Calculated properties

DFT-r2SCAN run on FeMoTi2 (No. 225) finished: magnetization M = 0.3 μB/atom
r²SCAN+D4 run on HgScSI (Pmmn) finished: density = 5.39 g cm⁻³, energy relative to the most stable decomposition products = 44 meV/atom, DOS at the Fermi level = 0.29 per eV per atom
DFT-r2SCAN run on BaNdO4B (No. 189) finished: hydrostatic piezoelectric strain constant = 0.0 pC/N, maximum shear piezoelectric coefficient = 15.8 pC/N, maximum thickness-shear electromechanical coupling coefficient k² = 7.0 %
DFT-r2SCAN run on InNb6Te (No. 200) finished: magnetization M = 0.0 μB/atom